- dissociation of adsorbed CH$_3$OH into adsorbed CH$_2$OH and H on Mo(110) at an EtCp precoverage of 2.3 nm⁻², surface cell area 1.75 nm²: harmonic transition-state theory on optB88-vdW//rev-vdW-DF2 (remark: the same calculation in rev-vdW-DF2 missed its lab check on clean surfaces' barriers) log10 of the forward rate constant in s⁻¹ at 200 °C 4.6, log10 of the forward rate constant in s⁻¹ at 300 °C 5.8, log10 of the forward rate constant in s⁻¹ at 400 °C 6.6, log10 of the reverse rate constant in s⁻¹ at 300 °C, per site at unit coverages 2.0
- the reaction Si2H6* → SiH3SiH2* + H* on Si-terminated PtSi(011) (axes b < a < c) precovered with 3.8 CH2CHCH2 per nm², 1.58 nm² cell: harmonic transition-state theory on r²SCAN+rVV10//rev-vdW-DF2 (remark: the same calculation in rev-vdW-DF2 missed its lab check on clean surfaces' barriers; the saddle has no imaginary mode on a rigid slab; the barrier may be too low, as DFT didn't follow the whole path) log10 of the forward rate constant in s⁻¹ at 200 °C 5.1, log10 of the forward rate constant in s⁻¹ at 300 °C 6.1, log10 of the forward rate constant in s⁻¹ at 400 °C 6.8, log10 of the reverse rate constant in s⁻¹ at 300 °C, per site at unit coverages 1.8, log10 of the unblocked reaction probability per gas-surface encounter at 300 °C (no blocking by the layer) -6.1
- reaction Ru(EtCp)2* → Ru(cyclo[C(CH2CH3)CCHCHCH])(EtCp)* + H* on Ru(10-15) precovered with 11.8 H per nm², surface cell area 1.69 nm²: harmonic transition-state theory on RPBE//rev-vdW-DF2 (remark: an adsorbate's ring lies on the surface, and has nearly left its metal; an adsorbed state may be short-lived; may be too fast, as any rise to the separated fragments isn't counted; the reactant is unbound in this method, so this means little) log10 of the forward rate constant in s⁻¹ at 200 °C 2.3, log10 of the forward rate constant in s⁻¹ at 300 °C 4.3, log10 of the forward rate constant in s⁻¹ at 400 °C 5.7
- formation of CHOH* and O* from HCOOH* on the Rh(111) slab with Cp preadsorbed at a surface density of 1.3 nm⁻², surface cell area 1.57 nm²: harmonic transition-state theory on rev-vdW-DF2 (remark: this method missed its lab check on clean surfaces' barriers) log10 of the forward rate constant in s⁻¹ at 200 °C 2.3, log10 of the forward rate constant in s⁻¹ at 300 °C 4.0, log10 of the forward rate constant in s⁻¹ at 400 °C 5.2, log10 of the reverse rate constant in s⁻¹ at 300 °C, per site at unit coverages 5.7
- reaction Ir(EtCp)(cod)* + O* → Ir(cod)* + cyclo[C(CH2CH3)(O)CHCHCHCH]* on Ir(211), cod: 1,5-cyclooctadiene: harmonic transition-state theory on optB88-vdW//rev-vdW-DF2 (remark: the same calculation in rev-vdW-DF2 missed its lab check on barriers; an adsorbate's ring lies on the surface, and has nearly left its metal; the saddle is only one stage's, and another may be higher; the barrier may be far too high, as the path may not begin at the reactant's lowest pose; DFT didn't follow the whole path) base-10 logarithm of the per-site forward rate constant in s⁻¹ at 200 °C and unit coverages -6.8, base-10 logarithm of the per-site forward rate constant in s⁻¹ at 300 °C and unit coverages -3.3, base-10 logarithm of the per-site forward rate constant in s⁻¹ at 400 °C and unit coverages -0.9
- bond-breaking step Mo(PF$_3$)$_4$* → Mo(PF$_3$)$_3$* + PF$_3$* on the Mo/Si-terminated (110) slab of tetragonal MoSi$_2$: harmonic transition-state theory on RPBE//rev-vdW-DF2 (remark: an earlier saddle may be higher; no saddle was found on the path) log10 of the forward rate constant in s⁻¹ at 200 °C 9.2, log10 of the forward rate constant in s⁻¹ at 300 °C 10.1, log10 of the forward rate constant in s⁻¹ at 400 °C 10.7
- the reaction AlH2(CH3)* → AlH(CH3)* + H* on Al-terminated NiAl(100): harmonic transition-state theory on rev-vdW-DF2 (remark: this method missed its lab check on barriers) log10 of the forward rate constant in s⁻¹ at 200 °C 9.5, log10 of the forward rate constant in s⁻¹ at 300 °C 10.2, log10 of the forward rate constant in s⁻¹ at 400 °C 10.7, log10 of the reverse rate constant in s⁻¹ at 300 °C, per site at unit coverages 8.6, log₁₀ of the surface reaction probability per collision from the gas phase at 300 °C 0.0
- the reaction SiH3CH3* → SiH2CH3* + H* on Si-terminated MnP-type RhSi(011) (axes b < a < c) precovered with 12.6 Si per nm², 1.58 nm² cell: harmonic transition-state theory on r²SCAN+rVV10//rev-vdW-DF2 (remark: the same calculation in rev-vdW-DF2 missed its lab check on clean surfaces' barriers; the search may have missed a lower arrangement of the layer) log10 of the forward rate constant in s⁻¹ at 200 °C 6.9, log10 of the forward rate constant in s⁻¹ at 300 °C 7.7, log10 of the forward rate constant in s⁻¹ at 400 °C 8.3, log10 of the reverse rate constant in s⁻¹ at 300 °C, per site at unit coverages 0.1, log₁₀ of the surface reaction probability per collision from the gas phase at 300 °C -4.4
- decomposition of MoN(PF$_3$)$_3$* to Mo(PF$_3$)$_3$* + N* on the Mo/N-terminated (001) surface of β-Mo$_2$N: harmonic transition-state theory on r²SCAN+rVV10//rev-vdW-DF2 (remark: the same calculation in rev-vdW-DF2 missed its lab check on barriers; the program warned about an electronic state) log10 of the forward rate constant in s⁻¹ at 200 °C 11.6, log10 of the forward rate constant in s⁻¹ at 300 °C 11.9, log10 of the forward rate constant in s⁻¹ at 400 °C 12.1
- the reaction Ti(N(CH3)2)4* → Ti(N(CH3)2)3* + N(CH3)2* on Si-terminated C54-TiSi2(111) precovered with 8.8 Si per nm², 1.82 nm² cell: harmonic transition-state theory on r²SCAN+rVV10//rev-vdW-DF2 (remark: the same calculation in rev-vdW-DF2 missed its lab check on clean surfaces' barriers; the barrier may be far too high, as the path may not begin at the reactant's lowest pose; the search may have missed a lower arrangement of the layer) log10 of the forward rate constant in s⁻¹ at 200 °C 4.6, log10 of the forward rate constant in s⁻¹ at 300 °C 5.8, log10 of the forward rate constant in s⁻¹ at 400 °C 6.7, log₁₀ of the surface reaction probability per collision from the gas phase at 300 °C 0.0
- CNH$_2$(ads) → CNH(ads) + H(ads) on Al/Cu-terminated η2-CuAl(001) in the b < c < a axis setting: harmonic transition-state theory on optB88-vdW//rev-vdW-DF2 (remark: the same calculation in rev-vdW-DF2 missed its lab check on barriers) log10 of the forward rate constant in s⁻¹ at 200 °C 1.5, log10 of the forward rate constant in s⁻¹ at 300 °C 3.6, log10 of the forward rate constant in s⁻¹ at 400 °C 5.1, log10 of the reverse rate constant in s⁻¹ at 300 °C, per site at unit coverages 1.8
- splitting of adsorbed HCO into adsorbed CO and one hydrogen adatom on the silicon-terminated (210) face of HfSi (axis lengths b < c < a): harmonic transition-state theory on r²SCAN+rVV10//rev-vdW-DF2 (remark: the same calculation in rev-vdW-DF2 missed its lab check on barriers) log10 of the forward rate constant in s⁻¹ at 200 °C 7.3, log10 of the forward rate constant in s⁻¹ at 300 °C 8.4, log10 of the forward rate constant in s⁻¹ at 400 °C 9.2, log10 of the reverse rate constant in s⁻¹ at 300 °C, per site at unit coverages 9.4
- AlI$_3$* → AlI$_2$* + I* on F-precovered, Al-terminated Al$_3$Ti(110) (15.0 F/nm²), surface cell area 1.4 nm²: harmonic transition-state theory on RPBE//rev-vdW-DF2 (remark: the surface itself rearranges; it may split as it lands; the layer has a lower arrangement that the search missed; the layer rearranges into a higher form than its reference, and a lower one may exist; may include a further rebuilding of the surface; only an estimate, as no saddle converged; may be too fast, as any rise to the separated fragments isn't counted) log10 of the forward rate constant in s⁻¹ at 200 °C -7.9, log10 of the forward rate constant in s⁻¹ at 300 °C -4.4, log10 of the forward rate constant in s⁻¹ at 400 °C -1.9
- CHNH* dissociating to CNH* + H* on Al/Cu-terminated θ-CuAl$_2$(101): harmonic transition-state theory on RPBE//rev-vdW-DF2 log10 of the forward rate constant in s⁻¹ at 200 °C -3.6, log10 of the forward rate constant in s⁻¹ at 300 °C -0.7, log10 of the forward rate constant in s⁻¹ at 400 °C 1.4, log10 of the reverse rate constant in s⁻¹ at 300 °C, per site at unit coverages 4.4
- reaction NiCp(NO)* → Ni(cyclo[CCHCHCHCH])(NO)* + H* on Ni/Si-terminated NiSi(111) precovered with 1.9 (Cp) per nm², surface cell area 1.54 nm²: harmonic transition-state theory on r²SCAN+rVV10//rev-vdW-DF2 (remark: the same calculation in rev-vdW-DF2 missed its lab check on clean surfaces' barriers; may be too fast, as any rise to the separated fragments isn't counted) log10 of the forward rate constant in s⁻¹ at 200 °C -1.2, log10 of the forward rate constant in s⁻¹ at 300 °C 1.2, log10 of the forward rate constant in s⁻¹ at 400 °C 3.0, log10 of the unblocked reaction probability per gas-surface encounter at 300 °C (no blocking by the layer) 0.0
- CHNH(ads) → CH(ads) + NH(ads) on Ni$_2$Al$_3$(10$\bar{1}$1) with Al termination: harmonic transition-state theory on rev-vdW-DF2 (remark: this method missed its lab check on barriers) log10 of the forward rate constant in s⁻¹ at 200 °C -0.6, log10 of the forward rate constant in s⁻¹ at 300 °C 2.0, log10 of the forward rate constant in s⁻¹ at 400 °C 3.8, log10 of the reverse rate constant in s⁻¹ at 300 °C, per site at unit coverages -10.2